DFT results

crystal  space group  case  functional  remark  result
Ba8AuIn2(001) slab  C2/m  7.6 Å film  HSE12s  -  calculated band gap 0.00 eV
Hf3B2Bi  P6_3/mmc  neutral missing boron atom, 36-atom cell  r2SCAN  -  electronic density of states near the Fermi level (within about 0.4 eV) 0.332 states/eV per atom
Cu2HgSiS3Se  Cm  (010) surface, 7.8 Å film  HSE06  -  ionization potential (IP) 6.49 eV
NbSn2PtS8  P2/m  free-standing 2D crystal, 1 layer  LDA  doubtful  work function 5.92 eV
Mo4S5SeTe2  Pm  neutral missing sulfur atom (site 2 of 5), 24-atom cell  HSE06+D3(BJ)  -  calculated widest gap in the density of states around E_F 0.359 eV; calculated occupied-unoccupied gap 0.359 eV
Mg2PtPd3(100) slab  Cmmm  4.0 Å film  PBEsol  -  surface energy 1.69 J/m²
K2CuCoH6(11-20) slab  P-3m1  8.3 Å film  HSE06  -  surface energy 0.38 J/m²
Bi2Sb2S3Te3  -  substitutional cadmium on the bismuth site in a sheet, 1 in 4  r²SCAN+rVV10  -  largest local magnetic moment (spin contribution) 0.162 Bohr magnetons